GaTi3VSe8 in No. 160 by DFT-r2SCAN => states at the Fermi level per eV per atom of its element (Ga 4s) 0.008, states at the Fermi level per eV per atom of its element (Ga 4p) 0.025, states at the Fermi level per eV per atom of its element (Ti 3d) 0.65, states at the Fermi level per eV per atom of its element (V 3d) 0.054, states at the Fermi level per eV per atom of its element (Se 4p) 0.042
La2Ga3 in No. 63 by DFT-r2SCAN => states at the Fermi level per eV per atom of its element (La 5d) 0.71, states at the Fermi level per eV per atom of its element (La 4f) 0.049, states at the Fermi level per eV per atom of its element (Ga 4s) 0.013, states at the Fermi level per eV per atom of its element (Ga 4p) 0.23
Rb3PaU2S6 in No. 12 by r2SCAN+rVV10 => states at the Fermi level per eV per atom of its element (Pa 6d) 0.24, states at the Fermi level per eV per atom of its element (Pa 5f) 2.49, states at the Fermi level per eV per atom of its element (U 6d) 0.54, states at the Fermi level per eV per atom of its element (U 5f) 0.39, states at the Fermi level per eV per atom of its element (S 3p) 0.040
V3Ag in No. 65 by DFT-r2SCAN => states at the Fermi level per eV per atom of its element (V 3d) 1.02, states at the Fermi level per eV per atom of its element (Ag 4d) 0.094